First-principles data

Ba<sub>3</sub>Pt<sub>7</sub>Pd<sub>2</sub> intermetallic (C2/m) was studied in DFT (PBEsol), where its density of states within about 0.4 eV of the Fermi energy equals 0.530 states/eV per atom.
PdNb<sub>2</sub>S<sub>4</sub>Se<sub>2</sub> (C2/m) was studied in HSE06+D3(BJ), where its density of states within about 0.4 eV of the Fermi energy equals 0.117 states/eV per atom.
Zr substituting for Ti in Ti2FePt (P4/mmm) (1 in 16) was studied in r2SCAN meta-GGA, where its density of states within about 0.4 eV of the Fermi energy equals 0.794 states/eV per atom.
Within HSE06 hybrid DFT, Ta<sub>4</sub>Rh<sub>3</sub> intermetallic (P6/mmm) (remark: doubtful: the average over energy may be far from the value at the Fermi level itself, and can even change the other way) is found to have a density of states within about 0.4 eV of the Fermi energy of 0.570 states/eV per atom.
A neutral Mg vacancy (next to 12 Mg) in CaMg14Hf (P-6m2) (32-atom cell) was studied in BLYP, where its density of states within about 0.4 eV of the Fermi energy equals 0.574 states/eV per atom.
Within r2SCAN+SOC, the point defect Sb<sub>Rh</sub> in L12 VRh<sub>3</sub> (1 of 24 replaced) is found to have a density of states within about 0.4 eV of the Fermi energy of 0.753 states/eV per atom.
Ti8FeCo3In4 (P1) was studied in HSE03, where its density of states within about 0.4 eV of the Fermi energy equals 0.635 states/eV per atom.
A vanadium-on-Ta substitution in TiTaSn<sub>4</sub> intermetallic (I4/mcm) (1 of 4 replaced) was studied in r2SCAN meta-GGA, where its density of states within about 0.4 eV of the Fermi energy equals 0.589 states/eV per atom.
Within r2SCAN meta-GGA, Zn substituting for Ni (next to 1 Cr and 11 Ni) in CrNi8 (I4/mmm) (1 in 24) is found to have a density of states within about 0.4 eV of the Fermi energy of 1.194 states/eV per atom, a degree of spin polarisation around E<sub>F</sub> of -18.56 % and a maximum site-projected spin moment of 2.612 μ_B.
Within r2SCAN+D3(BJ), Sb substituting for Te in Hf3S5Te (P3m1) (1 in 4) is found to have a density of states within about 0.4 eV of the Fermi energy of 0.180 states/eV per atom.
Within r2SCAN+rVV10+SOC, Hf2InAl (P4/mmm) is found to have a density of states within about 0.4 eV of the Fermi energy of 0.601 states/eV per atom.
Within r2SCAN meta-GGA, the point defect Pt<sub>Ni</sub> in hcp Ni (P6<sub>3</sub>/mmc) (1 of 36 replaced) is found to have a density of states within about 0.4 eV of the Fermi energy of 1.382 states/eV per atom, a degree of spin polarisation around E<sub>F</sub> of -77.86 %, a total spin magnetic moment of the cell of 24.31 μ_B and a maximum site-projected spin moment of 0.780 μ_B.